Computed values

Ta2Ga2C [P63/mmc]
functional: r²SCAN+rVV10
net magnetic moment: 0.0 μB per atom